Calculated properties

At the r2SCAN with HSE06 band edges level, Hf_Si in sinoite (Si₂ON₂) (in the growth regime where the defect forms most readily) shows a formation energy with the Fermi level at midgap of 2.20 eV.